compound; space group; method; result
C8H16FeN4Na2O4S2; P21/c; r2SCAN+rVV10; calculated bandgap 3.4 eV
ScIn4I7; C2/m, no. 12; r2SCAN+rVV10; heat of formation -0.8 eV/atom